Calculated properties

With HSEsol, we obtain for trigonal As2Ge2Te5 in P-3m1 ((0001) biaxial strain, ε = +1.2%) a computed Eg (direct) of 0.639 eV.
With PBE+D3, we obtain for orthorhombic lanthanum aluminate (LaAlO3) in Imma (remark: doubtful: the cell is unstable against strain in DFT) an arithmetic mean of the Voigt and Reuss shear moduli of 87.98 GPa, a Hill-averaged Young's modulus of 227.3 GPa, a Poisson's ratio from the Hill-averaged bulk and shear moduli of 0.292, a vL (polycrystal) of 6.809 km/s, a transverse elastic wave velocity in the polycrystal of 3.693 km/s and a θD from elastic constants of 551.4 K.
Calculations on NbPO5 in P4/nmm with DFT-PBEsol (remark: without LO-TO splitting) yield a highest optical phonon frequency at Γ of 1146 1/cm.
With DFT-PBE, we obtain for monoclinic HfO4Zr in P2/c a ρ of 6.391 g cm⁻³, a mean nearest-neighbour distance of 2.076 angstrom, a cell parameter a of 5.693 angstrom, a unit-cell parameter b of 5.693 angstrom, a unit-cell parameter c of 6.060 angstrom and a β (conventional cell) of 118.0 deg.
With PW91, we obtain for cubic Co4TiW in F-43m (remark: doubtful: it includes the strain energy of another functional's geometry) a ΔHf of -0.12 eV atom⁻¹.
Calculations on rhombohedral PbSnTe2 in R-3m with DFT-PBE yield a ΔHf of -0.34 eV atom⁻¹.
With PET-OMat-S (machine-learned potential), we obtain for orthorhombic Si4TaTi2V in Pmm2 a ΔHf of -0.38 eV atom⁻¹.
With DFT-PBE, we obtain for antifluorite lithium telluride in Fm-3m a static k value of 8.8.
With DFT-PBE, we obtain for Mg2HgZnO4 in Amm2 (remark: doubtful) a hole effective mass mh* harmonically averaged over directions of 0.919 mₑ.
With PET-MAD-S 1.6+D3(BJ) (machine-learned potential), we obtain for rhombohedral Ga3In3O12W in R3 a volume per atom of 11.2 Å³ per atom.
With DFT-PBEsol, we obtain for monoclinic AlGaO3 in Cm a ΔHf of -2.49 eV atom⁻¹.
Calculations on trigonal AgInNi in P3m1 (uniaxially strained by -1% along [1-100]) with rSCAN yield a DOS near EF (about ±0.2 eV) of 0.466 states/eV per atom.
With DFT (r2SCAN), we obtain for tetragonal CoRuTaTi in P4mm a net magnetization of 0.44 Bohr magnetons per atom.
As measured, Al (fcc, Fm-3m) has a density of 2.7 g/cm³. With DFT-PBE, we obtain for body-centered cubic aluminum a ρ of 2.648 g cm⁻³, a mean nearest-neighbour distance of 2.801 angstrom, a cell parameter a of 3.235 angstrom and a d_min(Al–any atom) of 2.801 angstrom.
Calculations on NbW in P21/m with DFT-PBEsol yield a DOS near EF (about ±0.2 eV) of 0.676 states/eV per atom.
With PET-OMat-S (machine-learned potential), we obtain for orthorhombic CdGe4O10Zn in Amm2 a volume per atom of 11.8 Å³ per atom.
Calculations on an isolated sheet of indium monoselenide (InSe) with DFT-PBEsol yield an E_vac − E_CBM of 4.32 eV.
With DFT-PBEsol, we obtain for Ga2AlN3 in I-4m2 a volume per atom of 11.1 Å³ per atom.
Calculations on Cd5ZnP2BiAs in Amm2 (+1.5% biaxial strain in the (001) plane) with DFT-PBEsol yield a DOS near EF (about ±0.2 eV) of 0.114 states/eV per atom, a strain energy per atom of 1.871 meV per atom and a half-trace of the in-plane stress tensor (compression negative) of 0.892 GPa.
Calculations on rhombohedral C2Ge2Si in R3m with revPBE (remark: doubtful: it includes the strain energy of another functional's geometry) yield a ΔHf of 0.75 eV atom⁻¹.
With SevenNet-l3i5 (machine-learned potential), we obtain for Co3Cu3Al2 in R-3m a single-crystal elastic constant C44 of 38.80 GPa, a Poisson's ratio from the Hill-averaged bulk and shear moduli of 0.395, a vL (polycrystal) of 5.595 km/s, a transverse elastic wave velocity in the polycrystal of 2.328 km/s and a θD from elastic constants of 343.8 K.
Calculations on orthorhombic CN4Si2 in Aea2 ((001) biaxial strain, ε = -2%) with DFT-PBEsol yield an electron effective mass m* of 0.88 mₑ.
Calculations on Sn3GeSe8 in P2/m with PBE+D3(BJ) yield a volume per atom of 24.7 Å³ per atom.
With HSE06@PBE, we obtain for hexagonal SSeZn2 in P63mc ((0001) biaxial strain, ε = +3%) a computed Eg (direct) of 2.279 eV.